Simulation summary

Co2FeAl (Fm-3m) by DFT (PBEsol) (remark: doubtful) -> density of states within about 0.2 eV of the Fermi level 0.279 states/eV per atom, spin polarisation near the Fermi level 56.82 %
Hf2NP(11-20) slab (R-3m), slab thickness = 6.8 Å by DFT (PBE) -> density of states within about 0.2 eV of the Fermi level 0.405 states/eV per atom
B2 MgAu (Pm-3m), (110) surface, 11.5 Å film by DFT-LDA -> density of states within about 0.2 eV of the Fermi level 0.337 states/eV per atom
HfZr2N3(10-10) slab (P-3m1), slab thickness = 5.6 Å by DFT (PBEsol) -> density of states within about 0.2 eV of the Fermi level 0.495 states/eV per atom
CoB (Pnma) by DFT-LDA (remark: doubtful) -> density of states within about 0.2 eV of the Fermi level 0.169 states/eV per atom
AuCu3-type LuGa3(111) slab, slab thickness = 9.6 Å by WC (remark: doubtful) -> density of states within about 0.2 eV of the Fermi level 0.435 states/eV per atom
ZrWN2(11-20) slab (P-6m2), slab thickness = 7.3 Å by r2SCAN+rVV10 -> density of states within about 0.2 eV of the Fermi level 0.267 states/eV per atom
PtPdSi2(010) slab (Pmc2_1), slab thickness = 18.2 Å by DFT-LDA -> density of states within about 0.2 eV of the Fermi level 0.417 states/eV per atom
Mo3CrN4(10-10) slab (P-3m1), slab thickness = 9.7 Å by DFT (PBEsol) (remark: doubtful) -> density of states within about 0.2 eV of the Fermi level 0.569 states/eV per atom
Zr3Ga2 (P4/mbm) by DFT-LDA -> density of states within about 0.2 eV of the Fermi level 1.097 states/eV per atom
WPb2 (P6_222) by DFT (PBEsol) -> density of states within about 0.2 eV of the Fermi level 0.693 states/eV per atom
Cd2SSe (R-3m) by DFT (PBE) (remark: doubtful) -> density of states within about 0.2 eV of the Fermi level 0.109 states/eV per atom